According to PET-OMat-S (machine-learned potential), BaAg4Sn [F-43m] (remark: without LO-TO splitting) has a maximum zone-center phonon frequency (no LO-TO splitting) of 163 cm-1.

At the SG4 level, RuNi2Si4 [R-3m] shows a density of states N(E) averaged over approximately EF ± 0.2 eV of 0.462 states/eV per atom.